DFT results

When CoTe2 (P63/mmc) is calculated with rev-vdW-DF2, the N(E) within ~0.2 eV of E_F is 0.721 states/eV per atom.
We ran PBE+D3(BJ) on VSnSe4 (P-3m1) and found that its N(E) within ~0.2 eV of E_F is 0.442 states/eV per atom, its spin polarization near the Fermi level is 69.42 % and its maximum spin magnetic moment on a single atom is 1.325 μ_B.
When BaSrRu2O6 (Amm2) (+0.75% biaxial strain in the (100) plane) is calculated with DFT-PBE, the N(E) within ~0.2 eV of E_F is 0.571 states/eV per atom, the spin polarization near the Fermi level is -6.51 %, the maximum spin magnetic moment on a single atom is 0.333 μ_B, the strain-induced change in total energy is 1.107 meV atom⁻¹ and the ⟨σ_∥⟩ (tension positive) is 2.045 GPa.
We ran DFT-PBE on VTaO4 (Cmmm) (+2.4% uniaxial strain along [001]) (remark: doubtful: the average over energy may be far from the value at the Fermi level itself, and can even change the other way) and found that its N(E) within ~0.2 eV of E_F is 0.610 states/eV per atom.
When Ru3SiGe4 (P3m1) (-0.75% biaxial strain in the (0001) plane) is calculated with DFT-PBEsol, the N(E) within ~0.2 eV of E_F is 0.707 states/eV per atom, the strain-induced change in total energy is 1.039 meV atom⁻¹ and the ⟨σ_∥⟩ (tension positive) is -1.175 GPa.
When NiCu2Al (P2/m) (+1.2% biaxial strain in the (010) plane) is calculated with DFT-PBEsol, the N(E) within ~0.2 eV of E_F is 0.450 states/eV per atom, the avg. Fermi velocity v_F is 5.326 10⁵ m/s, the strain-induced change in total energy is 2.268 meV atom⁻¹ and the ⟨σ_∥⟩ (tension positive) is 2.712 GPa.
When alpha-NbPd3 (-0.8% biaxial strain in the (100) plane) is calculated with DFT-PBE, the N(E) within ~0.2 eV of E_F is 0.493 states/eV per atom, the avg. Fermi velocity v_F is 4.427 10⁵ m/s, the strain-induced change in total energy is 1.524 meV atom⁻¹ and the ⟨σ_∥⟩ (tension positive) is -1.894 GPa.
We ran DFT-PBEsol on Ga3AlP2Sb2 (P3m1) (on the lattice of Ga3AlP2As2) and found that its N(E) within ~0.2 eV of E_F is 0.092 states/eV per atom.
We ran DFT (LDA) on YHf2Ta (Pmm2) and found that its N(E) within ~0.2 eV of E_F is 1.010 states/eV per atom.
We ran DFT (LDA) on CuBiTe2 (P3m1) and found that its N(E) within ~0.2 eV of E_F is 0.361 states/eV per atom.
When CoSi2 (I4/mmm) is calculated with DFT-r2SCAN, the N(E) within ~0.2 eV of E_F is 0.286 states/eV per atom and the avg. Fermi velocity v_F is 6.877 10⁵ m/s.
We ran DFT-PBE on Hf2ZrN2 (R-3m) (+2.4% biaxial strain in the (10-10) plane) and found that its N(E) within ~0.2 eV of E_F is 0.400 states/eV per atom, its strain-induced change in total energy is 20.88 meV atom⁻¹ and its ⟨σ_∥⟩ (tension positive) is 9.519 GPa.